* Ni2Ge(BO3)2 (R-3), (01-15) surface, ending in O over NiBO2: r2SCAN+U+rVV10 filled surface-state position with respect to the VB maximum 0.28 eV, unoccupied surface-state depth (Ec − Ess) 0.81 eV, directionally averaged tensile surface stress -0.3 N/m
* spinel dimagnesium silicate, (100) slab, outermost layer half a layer of Mg2O4, subsurface Si, Mg2O4 and Si, from the bulk band edges: HSE06 conduction band minimum below the vacuum level 3.47 eV
* 4H-carborundum, nitrogen–titanium defect pair (N_{i}–Ti_{Si}): HSE06 (remark: Ti_Si–N_i can rearrange into a lower defect; shallow levels aren't counted) highest thermodynamically stable charge state 2 e, minimum stable charge -1 e
* beta-Ga2O3 (C2/m), Al on Ga's site next to C on O's site: HSE06 net spin moment at charge 0 0 μB, net spin moment at charge -1 1 μB, net spin moment at charge -2 0 μB